BaZn2Si2 [No. 139], neutral barium monovacancy, 25-atom simulation cell, with respect to the elemental phases by SevenNet-l3i5 (machine-learned potential) -> E_form 2.3 eV
Y8CoIn3 [No. 186], neutral native yttrium interstitial, 24-atom simulation cell, with respect to the elemental phases by GGA-PBEsol -> E_form 3.2 eV
ZrTa2Ir9 [No. 123], neutral hydrogen interstitial, 24-atom simulation cell, with respect to the elemental phases by BLYP (remark: doubtful: it includes the strain energy of another functional's geometry) -> E_form 0.8 eV
Hf4AlC2Se [No. 187], neutral selenium-on-carbon antisite defect, 32-atom simulation cell, with respect to the elemental phases by HSE (remark: doubtful: it includes the strain energy of another functional's geometry) -> E_form 2.3 eV